Calculated properties

Compound, Space group, System, Functional, Remark, Result, observed
Sc3AlInN5, Imm2, -, DFT-LDA, -, ρ_calc 5.379 g/cc; mean NN distance 2.154 Å; cell parameter a 3.103 Å; length of lattice vector b 4.439 Å; unit-cell parameter c 15.54 Å; average nearest-neighbor distance around In (CN = 6) 2.280 Å, -
Fe2As (diiron arsenide), P4/nmm, -, GGA-PBEsol, -, unit-cell parameter c 5.780 Å, "a = 3.63, c = 5.97 Å (Cu2Sb type)"
Co3Ag3Cu3In2Pd, P3m1, -, GGA-PBE, -, calculated energy band gap 0.00 eV, -
ordered W0.5Mo0.5O3, P4mm, "tantalum substitutional on tungsten, -1.5% (001) epitaxial strain, dopant fraction 1/4", GGA-PBE, doubtful, substitution energy -0.49 eV, -
NaCl-type strontium telluride, -, "(110) facet, film thickness 7.1 Å", GGA-PBE, -, mean NN distance 3.304 Å; film thickness t from the outermost nuclear positions 4.816 Å; shortest interatomic distance 3.246 Å, -
In3PSb2, P3m1, "(11-20) facet, film thickness 4.5 Å", PBE+D3, -, E_vac − E_CBM 3.67 eV, -
SnSi2Ge, Fmm2, -, GFN1-xTB (tight binding), -, transverse elastic wave velocity in the polycrystal 2.365 km/s; ΘD (elastic) 267.8 K, -
TiHfCN, P4/mmm, "(110) surface, 6.8 Å film", GGA-PBE, -, E_surf 1.34 J/m^2, -
2H-WS2, P63/mmc, -, HSE06@PBE, -, calculated Eg^dir 2.264 eV, "smallest direct gap = 1.98 eV (300 K, A exciton transition energy, exciton binding not added)"
BiSbSe3, R3m, "sheet, 1 layer thick", DFT-LDA, doubtful, E_vac − E_CBM 5.24 eV, -
Pb2SnS3, P-3m1, "neutral tin antisite on the sulfur site (next to 6 Pb), supercell size: 24 atoms, reference: pure elements", GGA-PBE, -, defect formation enthalpy ΔHf 2.96 eV, -
TlSe-type thallium indium diselenide, -, "tin substitutional on indium, substitution level 1/8", WC, -, calculated maximum gap around the Fermi energy 0.295 eV; calculated E_gap (HOMO-LUMO) 0.000 eV, "undoped TlInSe2 (I4/mcm): band gap = 1.22 eV (single crystal, 300 K, indirect)"
wurtzite AlAs, P63mc, "(10-10) surface, 17.4 Å film", GGA-PBE, -, valence band maximum below the vacuum level 5.20 eV, AlAs (F-43m): ionisation energy = 6 eV
TlAlPAs, P3m1, "(11-20) facet, film thickness 10.3 Å", HSE06+D3(BJ), -, calculated energy band gap 1.15 eV, -
Ag9In2Sn, P-3m1, -, GGA-PBEsol, -, enthalpy of formation -0.05 eV atom⁻¹, -
CrTiHfN3, I4mm, "(110) surface, 8.6 Å film", PET-OMat-S (machine-learned potential), -, E_surf 0.96 J/m^2, -